When bulk SnO2 (P42/mnm) in which Se substitutes for 3.12 mol% of the O (dopant density 1.7×10²¹ cm⁻³) (q = 0 dopants in a periodic supercell, undoped-host r2SCAN lattice parameters, site symmetry C_s, scalar-relativistic) is calculated with DFT (r2SCAN) (remark: not checked against measurements; another form is close in energy, and other methods may prefer it), the M_rms·V_cell for dopant scattering of electrons (q = 0.82 Å⁻¹, states 1.90 eV from E_c) is 45 eV Å³.

When 2H-WSe2:Te (P63/mmc, [Te] = 3.2×10²⁰ cm⁻³, 1% of Se sites) (periodically doped bulk layered solid, neutral dopants, cell held at the pristine r2SCAN+rVV10 size and shape, no spin-orbit interaction) is calculated with LAK on r²SCAN+rVV10 geometries (remark: not checked against measurements), the M_rms·V_cell for dopant scattering of electrons (q = 0.76 Å⁻¹, states 0.01 eV from E_c) is 7 eV Å³.

When InN in the P63mc structure containing 8.9×10²⁰ oxygen impurities per cubic centimeter on 2.78% of the nitrogen lattice positions (periodically doped with neutral impurities, r2SCAN cell parameters from before doping, excluding SOC) is calculated with LAK on r²SCAN geometries (remark: not checked against measurements), the M_rms·V_cell for dopant scattering of electrons (q = 0.55 Å⁻¹, states 1.44 eV from E_c) is 41 eV Å³.

When InGaZnO4 (R3m) with Ce on 11.1% of the In sites (1.4×10²¹ cm⁻³) (crystal with Ga and Zn in separate layers, periodic array of neutral dopants, at the undoped r2SCAN lattice, no spin-orbit coupling) is calculated with LAK on r²SCAN geometries (remark: not checked against measurements; dopant states pin the Fermi level, so the carrier count is an estimate), the M_rms·V_cell for dopant scattering of electrons (q = 0.73 Å⁻¹, states 1.51 eV from E_c) is 29 eV Å³.